Computed values

formula & space group & functional & occupation n_5d per Yb atom & occupied Yb 5d band center relative to the Fermi level [eV] & occupation n_4f per Yb atom & occupied Yb 4f band center relative to the Fermi level [eV] & occupation n_4d per Pd atom & occupied Pd 4d band center relative to the Fermi level [eV] \\
\hline
PdYb & Pnma & r2SCAN & 1.6 & -2.44 & 13.6 & -0.63 & 9.3 & -3.11 \\